Calculated properties

- tetragonal Heusler SnFeRh2, with r2SCAN cell and atomic positions: RPA E_coh 5.15 eV atom⁻¹
- cubic Li2S, with r2SCAN cell and atomic positions: RPA E_coh 3.41 eV atom⁻¹ [measured: cohesive energy = 250.8 kcal/mol (antifluorite)]
- 3R-ZrCl2 in R3m: r²SCAN E_coh 4.70 eV atom⁻¹
- Be2SiO4 in R-3: r²SCAN+rVV10 E_coh 6.48 eV atom⁻¹
- theta-Al13Fe4: r²SCAN+rVV10 E_coh 4.24 eV atom⁻¹
- C15 Laves phase V2Ta: r²SCAN E_coh 5.85 eV atom⁻¹
- ZrRb2F6 in P-3m1: r²SCAN E_coh 5.06 eV atom⁻¹
- monoclinic Li2CO3: r²SCAN E_coh 5.24 eV atom⁻¹
- LiIO3 in P6_3: r²SCAN+rVV10 E_coh 3.38 eV atom⁻¹
- O'3-NiNaO2 in C2/m: r²SCAN E_coh 4.26 eV atom⁻¹
- NiPS3 in C2/m: r²SCAN+rVV10 E_coh 3.97 eV atom⁻¹
- alpha-SnS, lattice parameters and atomic positions from r2SCAN+rVV10: AFQMC E_coh 3.77 eV atom⁻¹ [measured: cohesive energy = 682 kJ/mol (heats of formation)]